DFT results

## Ga3Al [P4/mmm]
DFT (LDA) results
density of states within about 0.2 eV of the Fermi energy: 0.372 states/eV per atom

## InSc2AlN4 [I-4m2]
revTPSS results
calculated band-gap energy: 1.41 eV

## YAlO3 [R32]
DFT (PBE) results
electron effective mass: 0.51 m₀

## AuAg2Bi2 [Cmce], at 1 GPa
DFT (r2SCAN) results
lattice parameter a: 10.74 Å
unit-cell edge length b: 8.697 Å
unit cell dimension c: 4.972 Å
mass per unit volume: 11.88 g cm⁻³
mean nearest-neighbor separation: 2.911 Å
minimum first-shell coordination distance d_min of Ag: 2.846 Å

## HfSSe [P3m1], biaxially strained by +1.5% in the (0001) plane
PET-OMAD-S+D3(BJ) (machine-learned potential) results
lowest optical phonon frequency at Γ (imaginary shown as negative): 112.6 cm-1

## In3P2As [P3m1]
DFT (LDA) results
heat of formation: -0.21 eV atom⁻¹

## PbTiTa2Se8 [Cm], biaxially strained by +0.8% in the (001) plane
DFT (PBEsol) results
maximum first-shell bond length around selenium: 2.689 Å
(001) out-of-plane strain: -0.677 %

## Mg3ZnSi2O8 [R-3m], +0.8% biaxial strain in the (0001) plane
DFT (PBE) results
calculated band-gap energy: 3.37 eV

## HfIr2 [Fd-3m]
PET-OMat-S (machine-learned potential) results
lowest optical phonon frequency at Γ (imaginary shown as negative): -93.44 cm-1

## LiCuTi4S8 [F-43m], -2% uniaxial strain along [111]
DFT (r2SCAN) results
remark: doubtful
density of states within about 0.4 eV of the Fermi energy: 0.471 states/eV per atom

## InScAl2O6 [I-42m], fixed YScAl2O6 cell
DFT (PBEsol) results
mean nearest-neighbor separation: 1.934 Å
mean In-site bond distance (CN = 8): 2.400 Å

## ScTl2GaSe4 [P2/m]
DFT (PBE) results
remark: doubtful: it includes the strain energy of another functional's geometry
heat of formation: -0.80 eV atom⁻¹

## gallium mononitride [P63/mmc]
PET-OMat-S (machine-learned potential) results
K0: 133 GPa
experimental value: GaN (wurtzite, P63mc): bulk modulus 207 GPa (single crystal, X-ray diffraction)

## TaZr2CGe2 [P3m1]
DFT (PBEsol) results
mass per unit volume: 7.636 g cm⁻³
mean nearest-neighbor separation: 2.357 Å
lattice parameter a: 3.209 Å
unit cell dimension c: 12.70 Å
average distance from the Zr site to the atoms in its nearest-neighbour shell: 2.080 Å

## Cd2SSe [P-4m2], fixed Hg2SSe cell
revPBE results
hole effective mass (harmonic mean over directions): 0.232 m₀

## In2PSb [R3m]
DFT (PBEsol) results
lattice parameter a: 4.384 Å
unit cell dimension c: 43.06 Å
mass per unit volume: 5.316 g cm⁻³
mean nearest-neighbor separation: 2.638 Å
minimum first-shell coordination distance d_min of P: 2.537 Å
maximum first-shell bond length around phosphorus: 2.633 Å